First-principles data

DFT (PBEsol) run on Nb₃CoC₄ (space group Pm3̄m) finished: magnetic moment per atom = 0.03 μ_B/atom
DFT (PBEsol) run on SrNiF₄, thin film exposing the (010) face, about 7 Å thick (on the ordered crystal's own axes) (remark: not the ground state) finished: magnetic moment per atom = 0.33 μ_B/atom
DFT (PBEsol) run on LuScNb2O8 (space group P2) finished: volume = 11.9 Å³ per atom
DFT (PBEsol) run on Cs₂GeBrCl₄I (space group I4mm) finished: compression modulus = 12 GPa
hybrid DFT (HSE06) run on Fe₂HfF₈(110) surface (space group I4̄2m), 3.5 Å film (remark: doubtful: the run may have ended in a false, metastable or unconverged electronic or spin state) finished: calculated band gap = 2.84 eV
MACE-MPA-0 (machine-learned potential) run on ordered Hf₀.₅Ti₀.₅S₂ (space group Imma) finished: compression modulus = 49 GPa
PET-OMat-S (machine-learned potential) run on Fe₃Ni₄ (space group Immm) finished: ΔH_f = -0.06 eV/atom
GW (G0W0@r2SCAN) run on K₂ZnGe₂O₆ (space group C222₁), mercury on the zinc site (Hg(Zn)), 1 in 4 finished: calculated width of the largest electronic gap close to E_F = 4.899 eV, calculated electronic gap between occupied and empty levels = 4.899 eV
hybrid DFT (HSE06) run on ordered W₁.₅Mo₀.₅Cr(110) surface (space group P4/mmm), 4.3 Å film finished: calculated band gap = 0.00 eV
DFT (PBEsol) run on ordered Sn₀.₅Ge₁.₅C (space group P3m1) finished: calculated band gap = 0.00 eV
hybrid DFT (HSE06) run on K₂NaScF₆, thin film exposing the (100) face, about 12 Å thick finished: E_vac − E_VBM = 8.22 eV
DFT (r2SCAN) run on uranium nitride chloride(100) surface (space group P4/nmm), 15.3 Å film (remark: doubtful: it includes the strain energy of another functional's geometry) finished: γ_surf = 0.79 J m-2
hybrid DFT (HSE06) run on CsCl-type IrAl, magnesium on the aluminum site (Mg(Al)), 1 in 16 finished: substitutional energy = 0.23 eV
PET-OMat-S (machine-learned potential) run on ordered Cd₀.₇₅Hg₀.₂₅S₀.₅Se₀.₂₅Te₀.₂₅ (space group Amm2) finished: volume = 29.7 Å³ per atom
MS-PBEl run on TiNbMo₂ (space group Fm3̄m), neutral vacant molybdenum site (Va(Mo)), 32-atom cell finished: density of states within about 0.4 eV of the Fermi energy = 1.173 states/eV per atom
hybrid DFT (HSE06) run on LaPdNiSb₂(100) surface (space group P4/nmm), 4.6 Å film finished: density of states within about 0.2 eV of the Fermi energy = 0.385 states/eV per atom
DFT (r2SCAN) run on Zr₂Ta₂MoC₅ (space group Imm2), boron on the carbon site (B(C)) (site 2 of 5), 1 in 15 finished: lattice constant a = 3.207 Å, lattice parameter b = 4.554 Å, c-axis length = 16.05 Å, ⟨d_NN⟩ (dopant site, 6-fold coordination) = 2.290 Å, relative change in mean atomic volume = 0.684 %
DFT (r2SCAN) run on InGaAlN₂P (space group C2) finished: volume = 15.2 Å³ per atom
DFT (r2SCAN) run on Ni₅Sn₇ (space group I4mm), indium on the tin site (In(Sn)) (site 3 of 3), 1 in 21 finished: lattice constant a = 8.319 Å, c-axis length = 6.280 Å, ⟨d_NN⟩ (dopant site, 5-fold coordination) = 2.692 Å, relative change in mean atomic volume = -0.287 %
DFT-LDA run on ordered In₁.₅Al₀.₅NP (space group Cm) finished: density of states within about 0.4 eV of the Fermi energy = 0.080 states/eV per atom
rVV10 run on MoTe2 (space group P-6m2), sheet, 4 layers finished: conduction-band effective mass = 0.62 m₀
HSE12 run on Rb9BaCu2Sb4 (space group P1), far pair (remark: doubtful: it includes the strain energy of another functional's geometry) finished: E_int of the pair (< 0 for attraction) = -1.555 eV
AM05 run on scandium tantalate (space group Cmmm) finished: volume = 11.8 Å³ per atom
DFT (r2SCAN) run on ordered GaP₀.₁₂₅As₀.₈₇₅ (space group Pmm2) finished: lattice constant a = 3.987 Å, lattice parameter b = 15.96 Å, c-axis length = 5.635 Å
BEEF-vdW run on MnCoCuNi (space group Pmmm) (remark: doubtful) finished: excess enthalpy over a mechanical mixture of P4/mmm MnCo₂Ni and P4/mmm MnCu₂Ni = 25.38 meV per atom
DFT (r2SCAN) run on triple perovskite barium cobalt tantalate, neutral vacant barium site (Va(Ba)) (site 1 of 2), 30-atom cell, from the pure elements finished: formation energy E_f = 7.51 eV
DFT (PBEsol) run on Ti5Ru4Ga (space group P4/mmm), Sn substituting for Ga, 1 in 4 finished: density of states within about 0.4 eV of the Fermi energy = 0.652 states/eV per atom
DFT (r2SCAN) run on MoRh₂ (space group P2₁/m) finished: density of states within about 0.4 eV of the Fermi energy = 0.751 states/eV per atom
HISS run on ZrTi2GeO8 (space group Cmm2), (010) surface, 9.9 Å film finished: electron affinity χ = 5.32 eV
DFT (PBEsol) run on CrPtPdNi (space group F222) finished: lattice constant a = 5.340 Å, lattice parameter b = 5.342 Å, c-axis length = 7.332 Å
PBEsol+D3(BJ) run on CsPbTlBr₆ (space group P312) (remark: doubtful) finished: hole conductivity effective mass (directional harmonic mean) = 6.809 m₀
CHGNet 0.3.0 (machine-learned potential) run on ordered GaSb₀.₅As₀.₅ (space group Cmmm) finished: excess enthalpy over a mechanical mixture of P42/mnm GaAs and P42/mnm GaSb = -7.126 meV per atom